First-principles data

* hydroxylated monoclinic ZrO2(-111) surface (4.5 bridging OH/nm²), surface Zr atom (bonded to 6 O, and to N of the adsorbate; 1.5 Å below the adsorbate-free surface's top heavy atom; one of 2 alike) beside the adsorbed product of the step O-H* + Ti(NMe2)4 → O-Ti(NMe2)3* + HNMe2, θ = 0.75 nm⁻²: HSE06 ΔSCF on r2SCAN+rVV10 geometries (remark: its lab check passed, but had no case like this; the product may have lower forms; less sure for a transition metal in a compound) Zr 3d5/2 relative binding energy (substrate line set to zero) -0.10 eV